With the Bethe-Salpeter equation for an X-ray absorption spectrum (on r2SCAN's bands), we obtain for ordered Rb0.75Li0.25Br (space group R-3c) (element: Li) a σ_abs at the first Li K-edge XAS peak (BSE) of 7.50 Mb.